Formula	Space group	Case	Functional	Remark	Result
calcium selenide (CaSe3)	Pc	-	DFT (r2SCAN)	doubtful	mean electronic relative permittivity 9.194; long-wavelength refractive index (mean over directions) 3.032
IrSn2	Fm-3m	-	DFT (r2SCAN)	-	density of states within about 0.2 eV of the Fermi level 0.402 states/eV per atom; mean Fermi velocity 8.115 10⁵ m/s; Drude plasma energy (mean over directions) 5.969 eV; resistivity times mean free path, ρλ (mean over directions) 12.13 10⁻¹⁶ Ω m²
sodium titanium chromium sulfide (Na2TiCrS4)	P2/m	-	WC	-	net moment 0.5 μB per atom
S3Se3VZr2	P1	-	r2SCAN+D3(BJ)	-	energy of formation -1.4 eV per atom
Ga2In2S2SeTe	Pm	-	DFT-PBEsol	-	lattice constant a 4.689 Å; lattice constant b 3.973 Å; lattice constant c 10.43 Å; density 5.469 g/cm³; mean distance to the nearest neighbour 2.452 Å; β of the conventional cell 90.71 °
ZrInGa2	I-4m2	-	MACE-MPA-0 (machine-learned potential)	-	volume 19 Å³ per atom
ordered MgSe0.5Te0.5	R3m	-	DFT-PBEsol	-	energy of formation -1.0 eV per atom
lutetium silver oxide (LuAgO2)	P6_3/mmc	-	mBEEF	-	calculated smallest direct gap 2.944 eV
Ta-Ru-Cu compound TaRuCu2	I4/mmm	-	DFT-PBEsol	-	volume 13 Å³ per atom
As3Ba3In2P	C2	at p = 4 GPa	DFT-PBEsol	-	lowest optical phonon at the zone centre (negative if imaginary) 42.34 cm⁻¹
ScZrAl4	F-43m	-	r2SCAN+SOC	-	density of states within about 0.2 eV of the Fermi level 0.361 states/eV per atom
C3GeSi4	P-43m	at p = 3 GPa	PET-OMAD-S (machine-learned potential)	-	volume 12 Å³ per atom